DFT results

Compound, Symmetry, Functional, Energy of mixing from LiLuTe2 and LiScTe2 in the P-3m1 structure [meV/atom]
Li3Lu2ScTe6, P-31m, LDA, 2.689